Formula & Symmetry & System & Functional & Result & experiment \\
\hline
orthorhombic BaTiO2S & Pmm2 & (010) biaxial strain, ε = -1.6% & PBEsol & lowest Γ-point phonon frequency excluding acoustic modes (imaginary reported as negative) -68.24 cm^-1 & - \\
triclinic MgTiS3 & P1 & - & MACE-MPA-0 (machine-learned potential) & lowest Γ-point phonon frequency excluding acoustic modes (imaginary reported as negative) 52.88 cm^-1 & - \\
wurtzite CuCl & P63mc & [1-100] axis strained uniaxially by -2% & GFN1-xTB (tight binding) & lowest Γ-point phonon frequency excluding acoustic modes (imaginary reported as negative) 50.55 cm^-1 & - \\
Sn3Si5 & P3m1 & - & PET-OMAD-S (machine-learned potential) & lowest Γ-point phonon frequency excluding acoustic modes (imaginary reported as negative) 41.43 cm^-1 & - \\
InGa2As2Sb & Imm2 & +2% biaxial strain in the (001) plane, other dimensions held & PBEsol & lowest Γ-point phonon frequency excluding acoustic modes (imaginary reported as negative) 48.01 cm^-1 & - \\
6H-CdI2 & P-3m1 & biaxially strained by +3% in the (0001) plane, cell otherwise fixed & PET-OMAD-S+D3(BJ) (machine-learned potential) & lowest Γ-point phonon frequency excluding acoustic modes (imaginary reported as negative) 15.15 cm^-1 & - \\
orthorhombic MnCrF4 & Cmmm & - & MACE-MPA-0 (machine-learned potential) & lowest Γ-point phonon frequency excluding acoustic modes (imaginary reported as negative) -207.7 cm^-1 & - \\
orthorhombic ordered Ge0.125Si0.875 & Cmm2 & 1.5 GPa & PBE & lowest Γ-point phonon frequency excluding acoustic modes (imaginary reported as negative) 101.3 cm^-1 & - \\
CsRbBiTlCl6 & F-43m & - & PET-MAD-S 1.6 (machine-learned potential) & lowest Γ-point phonon frequency excluding acoustic modes (imaginary reported as negative) -61.47 cm^-1 & - \\
orthorhombic Ag5CuGaSn & Pmm2 & - & PET-OMat-S (machine-learned potential) & lowest Γ-point phonon frequency excluding acoustic modes (imaginary reported as negative) 46.77 cm^-1 & - \\
trigonal YGaInN3 & P3m1 & - & PBEsol & lowest Γ-point phonon frequency excluding acoustic modes (imaginary reported as negative) 79.18 cm^-1; ε_∞ (isotropic average) 9.787; directionally averaged long-wavelength refractive index 3.128 & - \\
Ga5AsSb4 & P4/mmm & - & PET-OMAD-S (machine-learned potential) & lowest Γ-point phonon frequency excluding acoustic modes (imaginary reported as negative) -34.71 cm^-1 & - \\
hexagonal ZnSe & P6422 & - & LDA & lowest Γ-point phonon frequency excluding acoustic modes (imaginary reported as negative) 53.16 cm^-1 & - \\
hexagonal LaBr3 & - & (0001) biaxial strain, ε = +1.2% & PBEsol & lowest Γ-point phonon frequency excluding acoustic modes (imaginary reported as negative) 71.42 cm^-1; ε_∞ (isotropic average) 4.587; directionally averaged long-wavelength refractive index 2.142; optical anisotropy Δn (n_e − n_o) 0.107 & LaBr3 (P63/m): refractive index = 2.05 (Ce-doped) \\
cristobalite-like BAsO4 & - & [110] axis strained uniaxially by +2% & PET-OMAD-S+D3(BJ) (machine-learned potential) & lowest Γ-point phonon frequency excluding acoustic modes (imaginary reported as negative) 207.3 cm^-1 & - \\
alpha-SnO & - & biaxially strained by +1.5% in the (001) plane, cell otherwise fixed & LDA & lowest Γ-point phonon frequency excluding acoustic modes (imaginary reported as negative) 109.9 cm^-1 & - \\